Relaxed structures from a DFT study of the aqueous cleavage of the Si-O bond of Si(OSiH3)2(CH3)-OSiH3 (a cluster model of a low-k organosilicate) by H3PO4 with H3O⁺; 3 further explicit waters, its parts already together

They can include metastable forms and fragments. Learned potentials proposed many of the starting structures.

The reactants' complex (1 C, 24 H, 11 O, 1 P and 4 Si atoms, charge +1, singlet), relaxed in B3LYP-D4 in a continuum of water:
41
pbc="F F F"
C -0.217 -0.311 3.938
Si -0.146 -0.108 2.115
O -1.052 1.178 1.632
Si -0.889 2.748 1.112
O -0.708 -1.392 1.309
Si -1.169 -2.961 1.143
O 1.403 0.14 1.598
Si 2.723 1.068 2.008
O -2.611 -0.475 -1.759
P -1.147 -0.348 -2.177
O -1.203 -0.189 -3.725
O -0.494 0.875 -1.499
O -0.352 -1.636 -1.839
O 1.918 -1.336 -0.723
O 1.924 1.09 -2.131
O 1.153 0.313 -4.737
O -3.407 0.065 0.531
H -1.257 -0.458 4.271
H 0.377 -1.182 4.256
H 0.181 0.584 4.443
H 0.426 2.936 0.463
H -0.99 3.643 2.289
H -1.993 3.032 0.172
H -2.36 -3.024 0.269
H -1.5 -3.517 2.477
H -0.059 -3.74 0.547
H 2.259 2.272 2.737
H 3.626 0.271 2.869
H 3.409 1.447 0.756
H -2.93 -0.246 -0.771
H -0.307 -0.03 -4.175
H 1.767 -0.945 0.166
H 0.527 1.026 -1.722
H 2.436 -2.144 -0.585
H 0.566 -1.543 -1.378
H 1.849 0.883 -3.09
H 2.255 0.263 -1.722
H 1.145 0.982 -5.442
H 1.609 -0.455 -5.118
H -4.102 0.741 0.484
H -2.658 0.485 1.007
